DFT results

formula & space group & case & functional & remark & principal value of A(⁴⁷Ti) with the smallest magnitude [MHz] & intermediate-magnitude principal value of the ⁴⁷Ti hyperfine tensor [MHz] & principal value of A(⁴⁷Ti) with the largest magnitude [MHz] & core-polarization (CP) term of the ⁴⁷Ti contact hyperfine interaction [MHz] \\
\hline
hafnium oxide (HfO$_2$) & Pca2$_1$, orthorhombic & Zr–Ti complex (Zr$_\text{Hf}$–Ti$_\text{Hf}$), charge +1, spin 1/2, about C1 symmetry, nucleus: Ti with 7 O at 1.88 to 2.27 Å, part of the defect, 2.15 Å from the atom with the most spin & HSE06 & transition-metal guests' couplings missed their lab check; a lower, rearranged state exists; much of the isotropic part may be the PAW potential's error; the electron may be partly the host's own; the orbital term is left out, and may be large & 2.80 & 3.38 & 3.77 & -2.01 \\
rutile titanium dioxide & P4$_2$/mnm, tetragonal & substitutional Mn impurity at the Ti site, charge 0, spin 3/2, about D2h symmetry, nucleus: Ti with 6 O at 1.92 to 2.00 Å, 3.56 Å from the atom with the most spin, mean of 4 alike & HSE06 & hardly checked against measurements for such a metal & -0.15 & -0.20 & -0.54 & 0.09 \\